Computed values

compound  system  theory  remark  result
non-crystalline In-Zn oxide of metal composition In:Zn = 2:1  In atom (bonded to 4 O; 3.63 Å from the defect) at an O vacancy holding one H (charge -1; as H on metal; the missing O was bonded to 4 In; nearest metals In at 1.7 Å, In at 2.4 Å, In at 2.5 Å, In at 2.5 Å and Zn at 2.8 Å)  HSE06 on r2SCAN geometries  such values missed their lab check, which had only other elements; a learned potential made the glass; it may ionize in a larger cell; metals trap two of the electrons, and in HSE06 such forms are almost never as stable as charge +1; includes a lasting rearrangement of the glass  QCC C_Q for In-115 318 MHz
amorphous In-Ga-Zn oxide (In:Ga:Zn = 4:1:1)  In atom (bonded to 5 O; to 6 O without the defect; 2.51 Å from the defect) at an O vacancy holding one H (charge +1; as H on metal; the missing O was bonded to 3 In; nearest metals In at 2.1 Å, In at 2.3 Å, In at 2.5 Å, In at 3.1 Å and In at 3.2 Å)  HSE06 on r2SCAN geometries  such values missed their lab check, which had only other elements; a learned potential made the glass  QCC C_Q for In-115 110 MHz
amorphous In-Zn oxide (In:Zn = 5:1)  In atom (bonded to 6 O; 3.45 Å from the defect) at interstitial H (charge +1; as a hydroxyl; nearest metals In at 2.6 Å, In at 2.7 Å, In at 2.8 Å, In at 2.9 Å and In at 3.1 Å)  HSE06 on r2SCAN geometries  such values missed their lab check, which had only other elements; a learned potential made the glass  QCC C_Q for In-115 107 MHz
amorphous In-Ga-Zn-O (In:Ga:Zn = 5:1:6)  In atom (bonded to 5 O; 3.92 Å from the defect) at an O vacancy (charge +2; the missing O was bonded to 2 In and 2 Zn; nearest metals Zn at 2.1 Å, In at 2.2 Å, In at 2.6 Å, Zn at 2.8 Å and Zn at 3.1 Å)  r2SCAN meta-GGA  such values missed their lab check, which had only other elements; a learned potential made the glass  QCC C_Q for In-115 -122 MHz; quadrupolar asymmetry parameter η_Q 0.85
amorphous In-Ga-Zn-O (In:Ga:Zn = 1:2:1)  In atom (bonded to 5 O; 3.60 Å from the defect) at an O vacancy holding one H (charge -1; as H on metal; the missing O was bonded to 2 Ga and 1 Zn; nearest metals Ga at 1.4 Å, Ga at 2.1 Å, Zn at 2.6 Å, Ga at 2.9 Å and Ga at 3.1 Å)  LAK on r2SCAN geometries  such values missed their lab check, which had only other elements; a learned potential made the glass; it may ionize in a larger cell; metals trap two of the electrons, and in HSE06 such forms are almost never as stable as charge +1  QCC C_Q for In-115 -94 MHz
amorphous In-Ga oxide (In:Ga = 2:1)  In atom (bonded to 5 O; 3.21 Å from the defect) at an O vacancy holding two H (charge +2; as one H on metal and a hydroxyl; the missing O was bonded to 1 In and 2 Ga; nearest metals Ga at 1.8 Å, Ga at 2.0 Å, In at 2.6 Å, In at 3.3 Å and In at 3.3 Å)  HSE06 on r2SCAN geometries  such values missed their lab check, which had only other elements; a learned potential made the glass; includes a lasting rearrangement of the glass  QCC C_Q for In-115 158 MHz
In2O3 in the amorphous phase  In atom (bonded to 5 O; 3.75 Å from the defect) at an O vacancy holding one H (charge +1; as H on metal; the missing O was bonded to 4 In; nearest metals In at 2.0 Å, In at 2.1 Å, In at 2.2 Å, In at 2.9 Å and In at 3.5 Å)  LAK on r2SCAN geometries  such values missed their lab check, which had only other elements; a learned potential made the glass  QCC C_Q for In-115 108 MHz
non-crystalline In-Ga oxide of metal composition In:Ga = 1:1  In atom (bonded to 5 O at 2.02 to 2.54 Å), non-defective cell, melt-quench realization 5  r2SCAN with semicore states  such values missed their lab check, which had only other elements; a learned potential made the glass  QCC C_Q for In-115 -301 MHz
amorphous In-Ga-Zn-O (In:Ga:Zn = 2:1:2)  In atom (bonded to 5 O at 2.08 to 2.20 Å), non-defective cell, melt-quench realization 5  r2SCAN with semicore states  such values missed their lab check, which had only other elements; a learned potential made the glass  QCC C_Q for In-115 152 MHz
amorphous In-Ga-Zn-O (In:Ga:Zn = 2:1:1)  In atom (bonded to 6 O; 3.78 Å from the defect) at an O vacancy with one H 2.9 Å away (charge -1; as H on metal; the missing O was bonded to 2 In, 1 Ga and 1 Zn; the metals nearest to the vacant site are Ga at 1.6 Å, In at 1.9 Å, Zn at 2.3 Å, In at 2.3 Å and Zn at 3.0 Å)  LAK on r2SCAN geometries  such values missed their lab check, which had only other elements; a learned potential made the glass; it may ionize in a larger cell; metals trap two of the electrons, and in HSE06 such forms are almost never as stable as charge +1  QCC C_Q for In-115 -218 MHz
non-crystalline In-Ga oxide of metal composition In:Ga = 1:2  In atom (bonded to 5 O; 3.90 Å from the defect) at an O vacancy (charge +2; the missing O was bonded to 1 In and 3 Ga; nearest metals Ga at 1.8 Å, Ga at 2.3 Å, In at 2.8 Å, Ga at 3.2 Å and Ga at 3.5 Å)  r2SCAN meta-GGA  such values missed their lab check, which had only other elements; a learned potential made the glass; the sign means little, as η is near 1  QCC C_Q for In-115 -173 MHz; quadrupolar asymmetry parameter η_Q 0.94
non-crystalline In-Ga oxide of metal composition In:Ga = 1:5  In atom (bonded to 6 O at 2.13 to 2.32 Å), non-defective cell, melt-quench realization 8  r2SCAN with semicore states  such values missed their lab check, which had only other elements; a learned potential made the glass  QCC C_Q for In-115 -157 MHz